trigonal barium mercury nickel fluoride (BaHgNiF₆) (No. 163) / r2SCAN+U / VBM offset between the two spin channels: 0.07 eV / energy of the other spin channel's band edge above the conduction band minimum: 0.04 eV